First-principles data

formula  space group  case  method  result
VBiCa<sub>2</sub>O<sub>6</sub>  Cmc2<sub>1</sub>  -  HSE06 hybrid DFT  theoretical direct band gap 4.21 eV; theoretical E<sub>gap</sub> with SO coupling 4.03 eV
Bi<sub>16</sub>Ge<sub>2</sub>Si<sub>10</sub>O<sub>49</sub>  P1  -  HSE06 hybrid DFT  theoretical E<sub>gap</sub> with SO coupling 4.52 eV; ρ<sub>calc</sub> 6.64 g cm⁻³; energy above the lowest-energy combination of other phases 27 meV per atom
CuRh<sub>4</sub>MnSr<sub>4</sub>  P2/m  -  r2SCAN meta-GGA  formation energy from the elements -0.20 eV/atom
RbLi6(BO3)2F  Pnma, #62  -  r2SCAN meta-GGA  ρ<sub>calc</sub> 2.56 g cm⁻³; energy above the lowest-energy combination of other phases 5 meV per atom; cohesive energy per atom 5.00 eV/atom
Ga<sub>4</sub>Sc<sub>2</sub>O<sub>9</sub>  C2/m  (100) surface  the study of adsorption in HSE06+D4 (starting from r²SCAN's structures)  energy of adsorption of H<sub>2</sub>O from the D4-corrected HSE06 hybrid functional -0.72 eV
Th<sub>2</sub>Rh<sub>2</sub>O<sub>7</sub>  Fd-3m  -  r2SCAN meta-GGA  ρ<sub>calc</sub> 9.08 g cm⁻³; energy above the lowest-energy combination of other phases 175 meV per atom; cohesive energy per atom 6.38 eV/atom
Li<sub>2</sub>H<sub>3</sub>IO<sub>6</sub>  P2<sub>1</sub>/m  -  r²SCAN+rVV10  rigidity modulus 27 GPa; Young's modulus of elasticity 69 GPa
FeMn<sub>2</sub>N<sub>3</sub>  P6<sub>3</sub>/mmc  (0001) surface  r2SCAN meta-GGA  surface energy 1.45 J m⁻²